DFT-PBE predicts that neutral Fe_Cr in chromite (FeCr2O4) (28-atom cell) has an average outward relaxation of the first-neighbor shell around the defect of 0.069 Å and a maximum host-atom displacement of 0.077 Å.

DFT-r2SCAN predicts that TiTaC2 (space group Pmmn) has a length of lattice vector a of 3.115 Å, a lattice parameter b of 4.402 Å and a c-axis length of 6.215 Å.

DFT-PBEsol predicts that Sn_In in a sheet of indium monoselenide (1 in 16) has a work function Φ of 4.41 eV.

DFT (LDA) gives a (11-20) slab of Hg2STe (space group R3m, No. 160) (8.8 Å film) (remark: doubtful: it includes the strain energy of another functional's geometry) an E_surf of 0.23 J/m2.

rev-vdW-DF2 predicts that a 2D form of tin(IV) fluoride (space group I4/mmm, No. 139) (1 layer) has a cleavage energy Ecl of 0.35 J/m2.

DFT-PBE gives a neutral F interstitial in LaAgF4 (space group R-3m) (24-atom cell) (remark: doubtful) a M_tot per cell of 0.001 μB and a highest spin moment of any atom of 0.000 μB.

DFT-PBEsol predicts that Ni_Ir in IrCo2 (space group P-3m1, No. 164) (under -0.8% of biaxial strain in the (0001) plane, 25% Ni) has a length of lattice vector a of 2.589 Å, a c-axis length of 12.03 Å, an average distance from the dopant site to its 12 nearest neighbors of 2.555 Å and a volume change per atom of -1.351 %.

DFT-PBEsol gives the (010) surface of Mg2Bi (space group Amm2) (7.1 Å film) an electronic DOS in a window of about ±0.2 eV centered on the Fermi energy of 0.479 states/eV per atom.